Within DFT-HSE06, H interstitial near the o-Hf₀.₅Zr₀.₅O₂(100)/a-SiO₂ interface (z = 2.7 Å into a-SiO₂ (z = 0 at interface 2), nearest bonded atoms 1 O at q = +1, 1 Si and 1 Zr at q = -1) (remark: one site in one model; a metastable level; its depth differs with its charge; this method missed its lab check) is found to have an Et − EV (0/-1, o-Hf₀.₅Zr₀.₅O₂) of 2.34 eV, a transition level below conduction band of orthorhombic Hf0.5Zr0.5O2 (0/-1) of 3.22 eV, a defect level (0/-1) above EV of a-SiO₂ of 2.86 eV and a CTL (0/-1) depth below the a-SiO₂ CBM of 4.61 eV.